crystal, case, functional, remark, result
the gas-phase dissociation RuI2(CO)3⁻ → RuI2(CO)2⁻ + CO, -, ωB97M-V//ωB97X-D3(BJ), not checked against measurements, fragmentation energy at 0 K 0.89 eV
gas-phase ion-pair dissociation e⁻ + CF3 → CF2⁺ + F⁻ + e⁻, -, B2GP-PLYP-D3(BJ)//ωB97X-D3(BJ), not checked against measurements, thermodynamic threshold energy at 0 K 11.56 eV
the sublimation Al2(C12H27O4Si)2(Me)4(s) → Al2(C12H27O4Si)2(Me)4(g) (C12H27O4Si has SMILES CC(C)(C)O[Si]([O-])(OC(C)(C)C)OC(C)(C)C), "molecular crystal, space group Pnn2, 2 formula units per primitive cell", PBE0-D4//rev-vdW-DF2, the same calculation in rev-vdW-DF2 missed its lab check on differences between like compounds, "energy of sublimation in the static-lattice approximation 131.9 kJ mol⁻¹; sublimation enthalpy at 298 K, estimated as the static lattice energy magnitude minus 2RT 127.0 kJ mol⁻¹; dispersion component (D4) of the static energy of sublimation 158.3 kJ mol⁻¹"
amorphous In-Ga oxide (In:Ga = 1:5), "O atom (bonded to 3 Ga; 2.83 Å from the defect) at an O vacancy holding one H (charge -1; as H on metal; the missing O was bonded to 1 In and 2 Ga; nearest metals Ga at 1.9 Å, In at 2.0 Å, Ga at 2.4 Å, Ga at 3.4 Å and Ga at 3.6 Å)", r²SCAN, "such values missed their lab check; a learned potential made the glass; metals trap two of the electrons, and in HSE06 such forms are almost never as stable as charge +1", ¹⁷O NMR quadrupolar coupling parameter C_Q 5.72 MHz; EFG asymmetry parameter η 0.36
gas-phase reaction SiBr4 + N2H4 → SiBr3NHNH2 + HBr, -, ωB97M-V//ωB97X-D3(BJ), -, molar reaction enthalpy Δ_rH at T = 298 K 1.7 kJ mol⁻¹; reaction Gibbs energy Δ_rG at 100 °C and 1 bar -0.3 kJ mol⁻¹; reaction Gibbs energy Δ_rG at 200 °C and 1 bar -0.9 kJ mol⁻¹; reaction Gibbs energy Δ_rG at 300 °C and 1 bar -1.7 kJ mol⁻¹; reaction Gibbs energy Δ_rG at 400 °C and 1 bar -2.6 kJ mol⁻¹
reaction YCl3(OH2)(g) + e⁻ → YCl2(OH2)(g) + Cl⁻(g), -, r²SCAN-D4//ωB97X-D3(BJ), not checked against measurements, thermodynamic threshold energy at 0 K 1.99 eV
amorphous Al2O3 with 7.2 OH per nm², "reaction O-H* + WCl5 → O-WCl4* + HCl at a full inhibitor layer of aniline (bound by aniline + OH* → C6H6N* + H2O; 4.5 per nm²), less one molecule per cell,, 1.11 nm² cell", r²SCAN+rVV10, "a surface atom is drawn up, over an unknown barrier; an unconfirmed saddle; one patch of a glass that a learned potential made; the slab has a lower form", Bader net atomic charge of the reacting O at the saddle point -1.37 e; Bader net atomic charge of the reacting H at the saddle point 0.47 e; Bader net atomic charge of the reacting W at the saddle point 2.33 e; Bader net atomic charge of the reacting Cl at the saddle point -0.56 e
a-InGaZnO (In:Ga:Zn = 2:1:3), "O atom (neighbours Ga at 1.88 Å (which has 5 O), Zn at 2.02 Å (5 O), In at 2.21 Å (6 O), In at 2.38 Å (4 O); 3.44 Å from the defect) at an O vacancy (charge 0; the missing O was bonded to 1 In, 1 Ga and 2 Zn; nearest metals Zn at 1.7 Å, In at 1.7 Å, Ga at 2.0 Å, Zn at 2.4 Å and Zn at 3.5 Å)", r²SCAN ΔSCF, not checked against measurements; a learned potential made the glass; it may ionize in a larger cell; includes a lasting rearrangement of the glass, XPS chemical shift ΔE_b of the O 1s level relative to its mean in the defect-free film -0.40 eV
reaction SiIN(CH3)2* → SiN(CH3)2* + I* on Si-terminated ZrSi2(021) (axes c < a < b), -, harmonic transition-state theory on optB88-vdW//rev-vdW-DF2, the same calculation in rev-vdW-DF2 missed its lab check on barriers, base-10 logarithm of the forward reaction rate constant in s⁻¹ at 200 °C 10.5; base-10 logarithm of the forward reaction rate constant in s⁻¹ at 300 °C 10.9; base-10 logarithm of the forward reaction rate constant in s⁻¹ at 400 °C 11.1; base-10 logarithm of the per-site reverse rate constant in s⁻¹ at 300 °C and unit coverages 3.6
a-InGaZnO (In:Ga:Zn = 1:1:4), "O atom (bonded to 1 In, 1 Ga and 2 Zn; 3.86 Å from the defect) at interstitial H (charge -1; as a hydroxyl; nearest metals In at 2.5 Å, Zn at 2.7 Å, Zn at 2.7 Å, Zn at 2.7 Å and Zn at 2.7 Å)", LAK on r²SCAN geometries, "such values missed their lab check; a learned potential made the glass; metals trap two of the electrons, and in HSE06 such forms are almost never as stable as charge +1; includes a lasting rearrangement of the glass", ¹⁷O NMR quadrupolar coupling parameter C_Q -3.45 MHz
surface reaction SiClF3* → SiF3* + Cl* on the Si-terminated IrSi(011) surface (axes b < a < c), -, RPBE//rev-vdW-DF2, not checked against measurements, ΔE of reaction with adsorbates at infinite separation -1.20 eV
elementary step cyclo[C(CHCH)CH(O)CHCHCHCH]* → cyclo[C(CHC)CH(O)CHCHCHCH]* + H* on the Ru(10-11) surface, -, RPBE//rev-vdW-DF2, not checked against measurements, ΔE of reaction with adsorbates at infinite separation -0.42 eV
chlorine incorporated in place of oxygen in an amorphous In-Ga-O network (In-to-Ga ratio of 1 to 2), "O site, original bond lengths 1.83 Å (Ga), 2.06 Å (In), 2.15 Å (In)", HISS, a learned potential made the glass; not checked against measurements; one site in one model, E_CBM - E(+1/-1) 0.04 eV
ZnO adsorbed on the W(110) surface, -, r²SCAN+rVV10//rev-vdW-DF2, "the same calculation in rev-vdW-DF2 missed its lab check; some starts fell apart, so it may be short-lived", "formation energy (reference species: Zn(s), H2O(g), H2(g)) -1.04 eV"
"Si(100)-(2×1), with one Cl on each dimer atom", "etch step (*Ge)(*Si)SiCl2 + HCl(g) → (*Ge)SiCl3 + *SiH (HCl breaking the Si-Si back bond; once the site has reacted with 1 Cl2; Ge in place of one of the site's Si neighbours), 1.18 nm² cell", rev-vdW-DF2//r²SCAN+rVV10, not checked against measurements; includes the strain of a crowded layer, adsorption energy E_ads before reaction (negative = exothermic) -0.16 eV; E(product) − E(separated reactants) -0.21 eV
gas-phase reaction vtms → Si(CH3)2(CHCH2) + CH3, "vtms: vinyltrimethylsilane, SiC5H12", PBE0-D3(BJ), -, enthalpy change for the reaction at 298 K 362.9 kJ mol⁻¹; reaction entropy at 298 K and 1 bar 171 J/(mol K)
"H/MoSi2(112) (adatom, Si-terminated tetragonal substrate, preadsorbed Si at 14.5 nm⁻²)", cell cross-section 1.24 nm^2, r²SCAN+rVV10//rev-vdW-DF2, the same calculation in rev-vdW-DF2 missed its lab check on clean surfaces; the layer is metastable, "E_form (ref. H2(g)) -0.77 eV; E_ads − E_ads(clean surface), positive if weaker -0.15 eV"
HfO2/nitrided SiO2 on Si(001), Si atom (bonded to 1 O at 1.72 Å and 2 Si at 2.44 Å; 0.0 Å from the defect's centre; at the Si/SiO2 interface at the channel's upper face) at a Si dangling bond (backed by two Si and one O) (charge -1; at the Si/SiO2 interface at the channel's upper face) in a stack, PBEsol ΔSCF on HSE06 geometries, atoms' shifts narrowly missed their lab check; one small model of the interface; the frozen core made Si's shifts 12% too large in test molecules, "defect-induced shift in the Si 2p binding energy of the same atom -1.33 eV; initial-state contribution to the Si 2p core-level shift relative to the same atom without the defect -1.00 eV; Si 2p ΔBE, final-state part (with defect minus without, same atom) -0.33 eV"
pair of neutral Ti and Ga atoms in vacuum, "state: lowest found, energy reference: free atoms", scalar-relativistic PBE0, not checked against measurements, two-body interaction energy at 0.6 Å separation 631.0 eV; two-body interaction energy at 0.7 Å separation 368.3 eV; two-body interaction energy at 0.8 Å separation 229.7 eV; two-body interaction energy at 0.9 Å separation 147.8 eV; two-body interaction energy at 1 Å separation 95.47 eV; two-body interaction energy at 1.1 Å separation 61.85 eV
bare (001) surface of monoclinic HfO2, "C atom (bonded to 3 H and C; one of 2 alike) of intact adsorbed acetylacetone (enol), surface concentration Γ = 0.95 nm⁻²", r²SCAN ΔSCF on r²SCAN+rVV10 geometries, "its lab check passed, but had no case like this; the surface is metastable, as it has a lower form; at best metastable, as a reacted form is lower; a bond of the surface opens", binding energy E_b of the carbon 1s level with respect to the vacuum level of the surface without adsorbates (calibrated to one measured line) 290.08 eV
"aqueous conversion of [Fe(NH3)2(OH)(H2O)3]²⁺ (octahedral, sextet) to [Fe(NH3)2(OH)(H2O)2]²⁺ (trigonal bipyramidal, sextet)", any H2O consumed or released counted as liquid water, PBE0-D3(BJ)/SMD//B3LYP-D4 with no outer waters, not checked against measurements, "standard Gibbs energy change (ΔG°, 25 °C) 18.9 kJ mol⁻¹"
the gas-phase dissociative ionization e⁻ + W(C2H4)(CO)4 → W(C2H4)(CO)3⁺ + CO + 2 e⁻, -, PBE0-D3(BJ)//ωB97X-D3(BJ), not checked against measurements, thermodynamic threshold energy at 0 K 9.75 eV
gas-phase reaction BiMe2(OiPr) → BiMe2 + OiPr, -, a collision-limit estimate on PBE0-D3(BJ), not checked against measurements, log10 of an upper bound on the high-pressure rate constant in s⁻¹ at 200 °C -7.9; log10 of an upper bound on the high-pressure rate constant in s⁻¹ at 300 °C -3.2; log10 of an upper bound on the high-pressure rate constant in s⁻¹ at 400 °C 0.2
reaction HCl + In(OH)2(NHIn(OH)2(H2O))(H2O) → In(OH)2(NH2)(H2O) + InCl(OH)2(H2O) in water, "1 molar in pure water, molecules treated as undissociated, explicit solvent omitted", r²SCAN-D4/SMD//B3LYP-D4, checked against only a few measurements, Gibbs free energy of reaction at 25 °C -92.3 kJ mol⁻¹